cubic ordered Ga0.875Al0.125As (space group F-43m), potassium incorporated on the gallium sublattice, ordered alloy, 24g Wyckoff site, 4-fold As coordination, average bond length 2.46 Å by r2SCAN -> d_min(K–As), q = -1 2.84 Å, off-centre displacement of the K atom at charge -1 1.03 Å, d_min(K–As), q = -2 2.87 Å, off-centre displacement of the K atom at charge -2 0.91 Å